First-principles data

Calculations on Mn2Cu9Sb [P4/mmm] (at 4.5 GPa) with LDA yield a density of states N(E) averaged over approximately E_F ± 0.4 eV of 0.580 states/eV per atom, a spin polarization near E_F of -46.11 % and a largest on-site spin moment of 3.371 μ_B.